Calculated properties

With HSE06-D3//r2SCAN+rVV10, we obtain for tricarbonyl(1,3-cyclohexadiene)ruthenium adsorbed on dried amorphous SiO2, with strained, exposed Si and 1.4 free OH per nm² (adsorbed without dissociation, 0.69/nm²) (remark: the same calculation in r2SCAN+rVV10 missed its lab check; one small patch, and a learned potential made the glass; the surface is metastable, as it has a lower form) an adsorption energy (negative if bound) of -0.87 eV.
Calculations on the elementary step MoOCl3* + * → MoOCl2* + Cl* on tetragonal MoSi2(112) with Si termination with harmonic transition-state theory on rev-vdW-DF2 (remark: this method missed its lab check on barriers; it probably has a faster way to split) yield a log10 of the forward rate constant in s⁻¹ (200 °C) of 12.1, a log10 of the forward rate constant in s⁻¹ (300 °C) of 12.2, a log10 of the forward rate constant in s⁻¹ (400 °C) of 12.2, a log10 of the backward rate constant in s⁻¹ (300 °C, per site at unit coverages) of 3.7 and a log10 of the reaction probability per collision from the gas (300 °C) of 0.0.